- CsFe(SO4)2 (P-3, #147): r²SCAN cell volume per atom 15.4 Å³/atom
- ordered AuIn0.5Ga0.5Se2 (I222, #23): r²SCAN+rVV10 calculated Eg 1.06 eV